Computed values

GAM gives W2Re in Cmmm a density of electronic states g(E) within roughly 0.2 eV on either side of the Fermi level of 0.674 states/eV per atom.
MACE-MPA-0 (machine-learned potential) gives Zn5S3Se2 in Cm an E_f of -0.8 eV atom⁻¹.
DFT-r2SCAN gives TaMo4CN4 in P3m1 a density of electronic states g(E) within roughly 0.2 eV on either side of the Fermi level of 0.384 states/eV per atom.
HSE06+D3 predicts that AuS2I in C2221 has a cell volume per atom of 30 Å^3/atom.
PET-OMat-S (machine-learned potential) predicts that Cd3HgTl4Cl4 in I-42m (+2.4% (001) biaxial strain) has a lowest ω_opt(Γ) (< 0 if imaginary) of -63.10 cm^-1.
PET-MAD-S 1.6 (machine-learned potential) predicts that RbLuTe2 in P63/mmc has a K_0 of 31 GPa.
GAM predicts that Ba2AuO3 in Immm has an E_f of -1.6 eV atom⁻¹.
SevenNet-l3i5 (machine-learned potential) predicts that In5NP3As in Imm2 (-3% uniaxial strain along [100]) has a lowest ω_opt(Γ) (< 0 if imaginary) of 49.10 cm^-1.
DFT-r2SCAN predicts that SrAg2GeS4 in I222 (remark: without LO-TO splitting) has a highest optical phonon frequency at Γ of 389 cm^-1.
DFT-r2SCAN gives Ti4Cu in I4/mmm an E_f of 0.0 eV atom⁻¹.
rVV10 predicts that InGaS3 in Cmc21 has a cell volume per atom of 23 Å^3/atom.
r2SCAN+D3(BJ)-ATM gives Sb2O5 in Fdd2 a one-third of the trace of the high-frequency dielectric tensor of 3.903 and a static refractive index n(0) averaged over directions of 1.976. Experimentally, Sb2O5 (C2/c) has a refractive index of 2 (at 589 nm).
PET-MAD-S 1.6 (machine-learned potential) predicts that KBC in P63/mmc has a cell volume per atom of 11 Å^3/atom.
DFT-r2SCAN gives MgSnO3 in R32 a cell volume per atom of 11 Å^3/atom.
DFT-PBEsol gives Sn7C in Cm a lowest ω_opt(Γ) (< 0 if imaginary) of 15.53 cm^-1.
DFT-HSE06 predicts that ScRuCo2C in P4/mmm (-2% (001) biaxial strain) (remark: doubtful) has a strain energy per atom of 12.86 meV/atom and an average in-plane normal stress (+ tensile, − compressive) of -9.198 GPa.
DFT-PBEsol gives Cd2ZnS2Te in Imm2 a shear modulus (VRH average) of 19.43 GPa, a Hill-averaged Young's modulus of 52.37 GPa, a Poisson's ratio (Voigt–Reuss–Hill average) of 0.347, an aggregate compressional wave velocity V_P of 3.996 km s⁻¹ and a shear sound speed (polycrystalline) of 1.933 km s⁻¹.
GAM predicts that RbK3S2 in P-4m2 has an E_f of -0.9 eV atom⁻¹.
HISS gives CrAu4 in C2/m (+1.5% (001) biaxial strain) a cell volume per atom of 18 Å^3/atom.
DFT-HSE06 predicts that CdIn2SiAsP3 in Cm has a maximum phonon frequency at Γ (simulation cell) of 462.9 cm^-1 and an enthalpy of mixing ΔH_mix from the I-42m end members CdIn2SiAs4 and CdIn2SiP4 of 3.396 meV/atom.
DFT-PBEsol predicts that Pb4HgS2Se3 in R3m (remark: doubtful) has a one-third of the trace of the high-frequency dielectric tensor of 8.938 and a static refractive index n(0) averaged over directions of 2.990.
DFT-HSE06 predicts that InGaB2Sb4 in Amm2 (remark: doubtful: it includes the strain energy of another functional's geometry) has an E_f of 0.3 eV atom⁻¹.
DFT-PBEsol gives Ba2ZnGe in R3m a shear modulus (VRH average) of 10.61 GPa, a Hill-averaged Young's modulus of 27.25 GPa, a single-crystal elastic constant C11 of 61.48 GPa, a single-crystal elastic constant C12 of 12.66 GPa, a single-crystal elastic constant C13 of 4.84 GPa and a single-crystal elastic constant C33 of 32.79 GPa.
DFT-r2SCAN predicts that MgCd2HgTe4 in P3m1 has a m_e* of 0.08 mₑ.
MACE-MPA-0 (machine-learned potential) gives YScGe2O7 in C2 (-1.6% (001) biaxial strain) a strain energy per atom of 4.041 meV/atom and an average in-plane normal stress (+ tensile, − compressive) of -3.032 GPa.
DFT-PBEsol predicts that Cs3KAu2P2 in Pm has an E_f of -0.5 eV atom⁻¹.
TPSS predicts that Ta4Co3 in P6/mmm has a density of electronic states g(E) within roughly 0.2 eV on either side of the Fermi level of 0.924 states/eV per atom.
DFT-PBEsol gives InAlPSb in P2221 (remark: doubtful: the gap is so narrow that the bands may be inverted) a direction-averaged hole mass m_h (harmonic mean) of 0.111 mₑ.
DFT-HSE06 gives GaAl3P3As in Pm a cell parameter a of 6.408 Å, a unit-cell parameter b of 3.901 Å, a cell length c of 6.750 Å, a D_calc of 3.135 g/cc, a mean nearest-neighbor separation of 2.379 Å and a lattice parameter β (conventional cell) of 90.01 °.
DFT (LDA) predicts that SrCuTeF in P4/nmm (-1.2% uniaxial strain along [100]) has a strain energy per atom of 0.876 meV/atom and an applied uniaxial stress (σ > 0 for tension) of -1.129 GPa.
DFT-PBEsol gives Hf5VPd4 in Cmmm a K_0 of 140 GPa.
r2SCAN+rVV10 gives NiCu5 in P2/m a cell volume per atom of 11 Å^3/atom.